Calculated properties

an isolated pair of neutral Rb and Cs atoms, lowest electronic state found | scalar-relativistic r2SCAN | highest occupied molecular orbital (HOMO) energy at r = 1.4 Å -2.84 eV | highest occupied molecular orbital (HOMO) energy at r = 1.5 Å -2.83 eV | highest occupied molecular orbital (HOMO) energy at r = 1.6 Å -2.92 eV | highest occupied molecular orbital (HOMO) energy at r = 1.8 Å -2.79 eV | highest occupied molecular orbital (HOMO) energy at r = 2 Å -2.67 eV | highest occupied molecular orbital (HOMO) energy at r = 2.2 Å -2.61 eV
α-AlF3(01-12) at its sixfold site, ligand transfer F* + CCl4 → Cl* + CFCl3, which hands Cl to a top Al atom (originally bonded to 6 F), 1.92 nm² cell | ωB97M-V//r2SCAN+rVV10 (remark: not checked against measurements) | E_ads before reaction (negative = bound) -0.62 eV | reaction energy from the separated reactants to the separated products 0.10 eV | energy of the adsorbed product state with respect to the separated reactants -0.62 eV | product desorption energy 0.72 eV